Simulation summary

In-Ga-O in the amorphous phase (In:Ga at. ratio 1:5), Ga atom (bonded to 5 O; to 4 O without the defect; 3.44 Å from the defect) at interstitial H (charge -1; as a hydroxyl; nearest metals Ga at 2.3 Å, Ga at 2.5 Å, Ga at 2.6 Å, Ga at 2.7 Å and Ga at 2.7 Å) / r2SCAN meta-GGA (remark: such values missed their lab check; a learned potential made the glass; metals trap two of the electrons, and in HSE06 such forms are almost never as stable as charge +1; includes a lasting rearrangement of the glass) / nuclear quadrupole coupling constant C_Q of ⁷¹Ga -8.5 MHz / asymmetry parameter η of the electric field gradient tensor 0.36
amorphous mixed oxide of indium, gallium and zinc in the atomic proportions 1:4:1, Ga atom (bonded to 4 O; 2.67 Å from the defect) at interstitial H (charge -1; as a hydroxyl; nearest metals Ga at 2.5 Å, Zn at 2.5 Å, Ga at 2.5 Å, Ga at 2.5 Å and Ga at 2.7 Å) / r2SCAN meta-GGA (remark: such values missed their lab check; a learned potential made the glass; metals trap two of the electrons, and in HSE06 such forms are almost never as stable as charge +1; includes a lasting rearrangement of the glass) / nuclear quadrupole coupling constant C_Q of ⁷¹Ga 16.1 MHz / asymmetry parameter η of the electric field gradient tensor 0.29